Calculated properties

| Formula | System | Theory | Remark | Total electron ionization (EI) cross-section maximum [Å²] |
|---|---|---|---|---|
| gaseous SnH2(C2H4) | name: (ethylene)dihydridotin | binary-encounter-Bethe (BEB) theory on Hartree-Fock orbitals with an ωB97M-V threshold | this method missed its lab check | 10.7 |